Calculated properties

F_O in amorphous In-Ga-Zn-O (In:Ga:Zn = 5:1:6), O site, d(O–In) = 1.99, 2.19, 2.20, 2.24 Å in the pristine structure by HSE06 (remark: a learned potential made the glass; not checked against measurements; one site in one model) → Fermi level, counted upwards from the conduction band minimum, at which the ion takes two electrons and parts into a neutral O vacancy and a distant ion (charge +1) 0.10 eV
MgZnO2 (Pmc21) with H on 1.56% of the O sites (6.6×10²⁰ cm⁻³), ordered alloy, periodic array of neutral dopants, site beside 2 Mg and 2 Zn, at the undoped r2SCAN lattice, site symmetry m, no spin-orbit coupling by r2SCAN (remark: not checked against measurements; another form is close in energy, and other methods may prefer it) → free-electron count per dopant 1
gaseous Co(NH2)(chd), name: amido(1,3-cyclohexadiene)cobalt by CCSD(T)//ωB97X-D3(BJ) (remark: not checked against measurements; a ground state's spin is unsure; spin-contaminated) → ionisation energy (vertical) 7.08 eV, adiabatic IP 6.64 eV, vertical electron affinity (VEA) 0.47 eV, adiabatic electron affinity (AEA) 0.56 eV
the reaction CH3CH2OH* → CH3CH2O* + H* on Mo(110) precovered with 1.7 PhEt per nm², 1.75 nm² cell, PhEt: ethylbenzene by harmonic transition-state theory on optB88-vdW//rev-vdW-DF2 (remark: the same calculation in rev-vdW-DF2 missed its lab check on clean surfaces' barriers; the search may have missed a lower arrangement of the layer) → log10(k1/s⁻¹), forward step, T = 200 °C 12.1, log10(k1/s⁻¹), forward step, T = 300 °C 12.2, log10(k1/s⁻¹), forward step, T = 400 °C 12.2, log10 kb (s⁻¹ per site, unit coverages) at 300 °C -2.1